DFT results

Q: What does r²SCAN+rVV10 give for Hf(OMe)4 adsorbed on α-cristobalite SiO2(101) with 4.9 single silanols per nm² (coverage 0.61 per nm², intact)?
A: The shortest Hf_ads–O_surf bond distance is 2.38 angstrom, the shortest H···O hydrogen-bond distance (surface O-H donor) is 1.51 angstrom, the largest change in Hf–O bond distance upon adsorption is 0.145 angstrom and the largest change in C–O bond distance upon adsorption is 0.031 angstrom.